DFT results

According to PET-OMAD-S (machine-learned potential), monoclinic YSc5N6 (yttrium scandium nitride) (space group C2/m) has a lowest zone-centre optic mode frequency (negative when imaginary) of 164.6 cm⁻¹.
At the DFT-PBEsol level, tetragonal intermetallic MnFePdNi (space group P4mm) shows a lowest zone-centre optic mode frequency (negative when imaginary) of 119.1 cm⁻¹.